| compound | method | remark | harmonic cV at 500 K [J/(g K)] | harmonic cV at 600 K [J/(g K)] |
|---|---|---|---|---|
| a-Si₀.₅₃Zn₀.₃₈B₀.₀₉O₁.₅₈ | r2SCAN+rVV10 | a learned potential made the glass | 0.793 | 0.837 |